{"formula": "tetragonal SrTiO3", "sg": "I4/mcm, No. 140", "case": "missing titanium atom, charge -1, spin 1/2, about C1 symmetry, nucleus: O with 1 O at 1.32 Å and 2 Sr at 2.49 to 2.50 Å, part of the defect and with the most spin", "xc": "HSE06", "remark": "this charge is never the stable one; the state is in doubt; some of the distortion may be the host's own", "oxygen-17 hyperfine interaction tensor eigenvalue closest to zero [MHz]": 40.4, "oxygen-17 hyperfine interaction tensor eigenvalue with the middle absolute value [MHz]": 43.3, "principal component of A(¹⁷O) with the largest absolute value [MHz]": -226, "core contribution to the ¹⁷O Fermi contact term [MHz]": 73.6}
{"formula": "monoclinic ZrO2", "case": "hydrogen at an interstitial site, charge +1", "xc": "r2SCAN", "remark": "such values missed their lab check", "initial-state chemical shift of the oxygen 1s binding energy for one atom 1.0 Å from the centre of the defect, referenced to the perfect lattice [eV]": 1.63, "initial-state chemical shift of the oxygen 1s binding energy for one atom 1.9 Å from the centre of the defect, referenced to the perfect lattice [eV]": 0.27, "initial-state chemical shift of the oxygen 1s binding energy for one atom 2.3 Å from the centre of the defect, referenced to the perfect lattice [eV]": 0.21, "initial-state chemical shift of the oxygen 1s binding energy for one atom 2.5 Å from the centre of the defect, referenced to the perfect lattice [eV]": 0.17, "initial-state chemical shift of the oxygen 1s binding energy for one atom 2.7 Å from the centre of the defect, referenced to the perfect lattice [eV]": 0.14, "mean initial-state O 1s binding energy shift of 2 atoms at 2.8 Å from the defect centre, relative to the pristine crystal [eV]": 0.19}
{"formula": "gas-phase reaction Al(C2H5)2Br → Al(C2H5)Br + C2H5", "xc": "ωB97M(2)//PBE0-D3(BJ)", "remark": "not checked against measurements", "298 K enthalpy of reaction [kJ mol⁻¹]": 324.7}
{"formula": "atomic H coadsorbed with 9.1 preadsorbed O atoms per nm² on Mo(110)", "case": "1.75 nm² cell", "xc": "optB88-vdW//rev-vdW-DF2", "remark": "the same calculation in rev-vdW-DF2 missed its lab check on clean surfaces", "formation energy relative to H2(g) [eV]": -0.50}
{"formula": "three-coordinated Ge defect (2 × Ge, 1 × O neighbors) near the interface of Ge(001) with GeO2", "case": "0.8 Å into the Ge from interface 1", "xc": "HSE06", "remark": "one site in one model", "spin-only total magnetic moment of the supercell, charge state +1 [Bohr magnetons]": 0.00, "minimum bond length at the Ge atom (Ge–O bond), charge state +1 [angstrom]": 1.728, "atomic charge of Ge in the intrinsic atomic orbital basis, charge state +1 [e]": 0.78}
{"formula": "C11b MoSi2(110) / 4 atomic planes of rock-salt TiN(001) / C11b MoSi2(110) junction", "case": "listed from the bottom up, matched at 6:12:6 surface cells, strained by up to 2.5%, each crystal's close-packed rows turned from the last one's by 3° then 3°", "xc": "r2SCAN", "remark": "an idealized interface", "net Bader charge per unit area on the bottom MoSi2 layer [e/nm²]": -1.4, "net Bader charge of the TiN normalised by interface area [e/nm²]": 2.9, "net Bader charge per area of the upper MoSi2 [e/nm²]": -1.4}
{"formula": "the aqueous cleavage of the Si-H bond of Si(SiH3)(OH)2-H (a cluster model of silicon) by water", "case": "3 further explicit waters, in pure water, associative path", "xc": "ωB97M-V/SMD//B3LYP-D4", "remark": "this method missed its lab check", "relative Gibbs energy of the pre-reactive complex (25 °C, separated reactants as zero) [kJ mol⁻¹]": 10.1, "ΔG of the adduct intermediate with respect to the separate reactants at 25 °C [kJ mol⁻¹]": 91.5, "ΔG(TS2, Si–H cleavage + H transfer) vs. separated reactants at 25 °C [kJ mol⁻¹]": 96.8, "relative Gibbs energy of the post-reaction complex (25 °C, separated reactants as zero) [kJ mol⁻¹]": -72.5}
{"formula": "gas-phase reaction SnF4 + H2S → SnF3(SH) + HF", "xc": "PBE0-D3(BJ)", "absolute wavenumber of the transition state's imaginary normal mode [1/cm]": 815, "transition-state S-H bond length (bond being broken) [angstrom]": 1.591, "transition-state Sn-F bond length (bond being broken) [angstrom]": 2.096, "F-H distance of the forming bond at the TS [angstrom]": 1.214, "Sn-S distance of the forming bond at the TS [angstrom]": 2.538}
{"formula": "isolated neutral Fe–Zr diatomic system", "case": "lowest electronic state found, spin-unrestricted", "xc": "scalar-relativistic r²SCAN", "remark": "spin-contaminated, so the true ground state's may differ", "number of excess majority-spin electrons at a distance of 1.2 Å": 0.00, "number of excess majority-spin electrons at a distance of 1.3 Å": 0.00, "number of excess majority-spin electrons at a distance of 1.4 Å": 0.00, "number of excess majority-spin electrons at a distance of 1.5 Å": 0.00, "number of excess majority-spin electrons at a distance of 1.8 Å": 0.00}
{"formula": "α-cristobalite SiO2(101) with 4.9 single silanols per nm²", "case": "O atom (in BClHO; bonded to H and B; accepting an H bond from O, donating an H bond to O) of the adsorbed product of the step O-BCl2* + H2O → O-BCl(OH)* + HCl (earlier: BCl3 binds at O-H and loses Cl as HCl), coverage 0.61 per nm²", "xc": "HSE06 ΔSCF on r²SCAN+rVV10 geometries", "remark": "its lab check passed, but had no case like this; the product may have lower forms", "O 1s XPS peak position on a binding-energy scale zeroed at the adsorbate-free surface's vacuum level and calibrated with one measured line [eV]": 538.78, "O 1s chemical shift referenced to the substrate's own O 1s line [eV]": 0.83}
{"formula": "wurtzite AlN", "sg": "P63mc", "case": "Ca on Al's site, charge -1, no free-carrier scattering, 1e20 defects/cm³, averaged over directions", "xc": "HSE06 (partly with r²SCAN force constants) + T-matrix and Boltzmann transport", "remark": "the same calculation in r2SCAN missed its lab check on dopants that give free carriers; the defect's scattering is probably a little low", "lattice thermal conductivity at 300 K with a boundary scattering length of 20 nm [W m⁻¹ K⁻¹]": 29.1, "lattice thermal conductivity at 300 K with a boundary scattering length of 100 nm [W m⁻¹ K⁻¹]": 60.5, "lattice thermal conductivity at 300 K with a boundary scattering length of 1000 nm [W m⁻¹ K⁻¹]": 99.7}
{"formula": "decomposition of adsorbed CCCHCCHCC to adsorbed CCHCCHCC and adsorbed atomic carbon on the Ru(10-15) surface", "xc": "r²SCAN+rVV10//rev-vdW-DF2", "remark": "not checked against measurements", "energy change of the surface reaction, each species adsorbed on its own [eV]": -0.29}
{"formula": "HF-assisted hydrolysis of the Si–N bond in the silicon nitride cluster model Si(NH2)2(OH)-NHSiH3 in aqueous solution", "case": "3 further explicit waters, etchant at 1 mol/L, associative path", "xc": "PBE0-D3(BJ)/SMD//B3LYP-D4", "remark": "this method missed its lab check; the change with temperature is unreliable; probably overstates the barrier, as another protonated group would leave first; ωB97M-V's Si-N barriers are far below those from measured etch rates", "log10 of the pseudo-first-order Eyring rate constant per bond in s⁻¹ at 80 °C and 1 mol/L etchant": 5.3}
{"formula": "HBr adsorbed on bare InP(110)", "case": "coverage 0.68 per nm², reacted: split into Br (on In) and H (on P), 1 Br-H bond opened", "xc": "rev-vdW-DF2//r²SCAN+rVV10", "remark": "the same calculation in r2SCAN+rVV10 missed its lab check; other products may be lower", "E_ads for reactive adsorption from the gas phase (negative if exothermic) [eV]": -1.43}
{"formula": "reaction WCl6(g) + e⁻ → WCl5(g) + Cl⁻(g)", "xc": "PBE0-D3(BJ)//ωB97X-D3(BJ)", "remark": "not checked against measurements", "thermochemical threshold at 0 K [eV]": -1.34}
{"formula": "otherwise H-saturated Ge(001)(2×1)", "case": "reaction SiH3Cl(g) → SiH2Cl* + H* (dissociative adsorption) at the two atoms of one dimer (bare Ge and bare Ge), 2.56 nm² cell", "xc": "transition-state theory on r²SCAN+rVV10", "remark": "this method missed its lab check on barriers", "log rate (base 10, s⁻¹ per free site) with the gas at 1 Torr as the initial state, at 300 °C": 1.6, "log rate (base 10, s⁻¹ per free site) with the gas at 1 Torr as the initial state, at 400 °C": 1.7, "log rate (base 10, s⁻¹ per free site) with the gas at 1 Torr as the initial state, at 500 °C": 1.7, "log10 of the rate constant in s⁻¹ from the adsorbed state at 300 °C": 8.7, "log10 of the rate constant in s⁻¹ from the adsorbed state at 400 °C": 9.1, "log10 of the rate constant in s⁻¹ from the adsorbed state at 500 °C": 9.5}
{"formula": "monoclinic TaS3", "sg": "P21/m, No. 11", "case": "r2SCAN structure, axes b < a < c", "xc": "LAK + Boltzmann transport with a constant mean free path", "remark": "the same calculation in r2SCAN missed its lab check; without dispersion, so weakly bound layers or chains may lie too far apart; a component's sign depends on the scattering that is assumed; so anisotropic that a polycrystal's value can lie far from the mean; numerically unsure, as it hardly conducts in one direction", "orientation-averaged normal Hall coefficient at 295 K (low field, negative for n-type conduction) [×10⁻¹⁰ m³/C]": -23.7}
{"formula": "Co substituting for Al at the Σ3 (112)[1-10] symmetric tilt grain boundary in CsCl-type RuAl", "case": "2.29 solute atoms per nm²", "xc": "LDA + Landauer transport", "remark": "the same calculation in r2SCAN missed its lab check on pure metals' clean boundaries; what a magnetic solute adds depends strongly on the functional; the functionals differ on the solute's moment; may not be converged; its magnetic state is unsure", "RA_↑ [fΩ m²]": 2.09, "spin-down RA product [fΩ m²]": 2.29}
{"formula": "Al substituting for Ni at the Σ5 (210)[001] symmetric tilt grain boundary in CsCl-type NiAl", "case": "one antisite atom per 0.73 nm²", "xc": "PBEsol", "remark": "not checked against measurements", "E_seg at the most stable segregation site, relative to a substitutional site in bulk NiAl (negative if bound) [eV]": -1.07}
{"formula": "aqueous [Co(C6H4N3)(H2O)5]²⁺", "case": "octahedral, quintet, ligand bound by 1 ring N; ligand, in any protonation state: benzotriazole", "xc": "B3LYP-D4/C-PCM with 12 explicit outer waters", "remark": "a ligand is largely a radical, so the oxidation state is only formal; a species' energy may be somewhat high, as it was relaxed in another filling of its open shell", "average Co–N bond distance to the ligand ring [angstrom]": 2.118, "average Co–O distance to the coordinated water molecules [angstrom]": 2.149, "number of hydrogen bonds accepted from the solute by outer-shell water molecules": 9, "number of H-bonds accepted from outer-shell waters": 4}
{"formula": "bare Cu(111) versus methylated amorphous SiO2 (a model of SiOCH), with 2.8 Si-CH3 and 1.4 OH per nm²", "case": "initial uptake of bis(cyclopentadienyl)ruthenium with no inhibitor, precursor at 10 Pa", "xc": "transition-state theory on r²SCAN+rVV10 (no better than guessing on published processes)", "remark": "this method missed its lab check on sticking probabilities; first steps on ideal surfaces, not a film's selectivity; one patch of a glass that a learned potential made; the slab may have a lower form; this approach missed its lab check on selectivity; uptake on Cu(111) may be too high; uptake on SiOCH may be too low", "log10(R_Cu(111)/R_SiOCH) for uptake at 150 °C": 18.2, "log10(R_Cu(111)/R_SiOCH) for uptake at 250 °C": 14.0, "log10(R_Cu(111)/R_SiOCH) for uptake at 350 °C": 11.1}
{"formula": "Si3N4", "sg": "P63/m, No. 176", "case": "β-Si3N4-type structure, in tension along [10-10], other stresses relaxed", "xc": "HSE06 on r²SCAN geometries", "remark": "the same calculation in r2SCAN missed its lab check", "ideal strength in tension, estimated at the strain where the r2SCAN stress peaks [GPa]": 64.5}
{"formula": "SnO2:Si (P42/mnm, 3.12% of Sn sites, [Si] = 8.6×10²⁰ cm⁻³)", "case": "periodic array of neutral dopants, at the undoped r2SCAN lattice, site symmetry mmm", "xc": "r2SCAN", "remark": "not checked against measurements", "interatomic distance from Si averaged over its first nearest neighbors (1NN) [angstrom]": 1.858, "shortest bond length around Si [angstrom]": 1.842, "largest first-shell Si–neighbor separation [angstrom]": 1.889, "displacement of the Si atom from its ideal lattice site [angstrom]": 0.00, "mean undoped-host bond length at the substitution site [angstrom]": 2.064}
{"formula": "a-InZnO (In:Zn = 1:1)", "case": "Zn atom (bonded to 4 O; 3.06 Å from the defect) at an O vacancy holding two H (charge +2; as one H on metal and a hydroxyl; the missing O was bonded to 4 In; nearest metals In at 1.9 Å, In at 2.2 Å, In at 2.3 Å, In at 2.3 Å and Zn at 3.5 Å)", "xc": "r2SCAN", "remark": "not checked against measurements; a learned potential made the glass; without the cell's charged background, about 0.2 eV higher per unit of positive charge; with the core hole its sign may differ", "Zn 1s binding energy shift in the initial-state approximation, relative to the Zn mean in the pristine film [eV]": 0.27, "initial-state chemical shift of the Zn 1s XPS binding energy from the same atom's defect-free value [eV]": 0.00}